With PBEsol, we obtain for Mo-site Ir (Ir_Mo) in moly disilicide (MoSi2) (I4/mmm) (remark: not checked against measurements) a relative formation energy of Ir (most stable site = 0) under extreme Mo-rich conditions, at which a native defect forms at no energy cost of 1.85 eV, a relative formation energy of Ir (most stable site = 0) under extreme Si-rich conditions, at which a native defect forms at no energy cost of 0.00 eV and a defect formation energy relative to the lowest-energy Ir site, with chemical potentials halfway between their extremes of 0.00 eV.